We ran DD-RSH-CAM on the Pt_Ga defect in GaAlSb2 (P-4m2) (ordered phase of the alloy) and found that its r_min(Pt–Sb), charge state q = -2 is 2.57 angstrom and its distance of the Pt atom from the lattice site, charge -2 is 0.07 angstrom.
We ran rev-vdW-DF2 on the band of the O-H stretch of OH bonded to two Al (the higher in wavenumber of 2 such; 2 modes per cell) at the reacting site before the step O-H* + RuCp2 → O-Ru(C5H5)* + CpH on surface-hydroxylated α-Al2O3(0001) with bridge-bonded OH at an areal density of 15.3 nm⁻² (slab model with a cell area of 1.4 nm²) (remark: not checked against measurements) and found that its out-of-plane IR intensity per cell is 20 km/mol.
We ran PBEsol ΔSCF on r²SCAN+rVV10 geometries on a C atom (in C4H10NSi; bonded to 2 H, N and C; one of 2 alike) of reacted SiH3(NEt2) (split into C4H10NSi (on Rh) and 3 × H (on Rh)) on clean (111) surface of rhodium (adsorbed at an areal density of 1.01/nm²) (remark: not checked against measurements; other products may be lower; the hole is probably overscreened in this small cell) and found that its core-level C 1s binding-energy shift (relative to C bonded to 2 H, N and C in gaseous SiH3(NEt2), after adding the adsorbate-free surface's work function) is -0.54 eV.
When the O_C–Ge_C pair in cubic diamond (carbon) (charge -1, C1 symmetry, local vibrational mode: the only one, mainly a stretch of C-O) is calculated with HSE06 at r²SCAN's lattice, the mode frequency (harmonic) is 1501 cm⁻¹.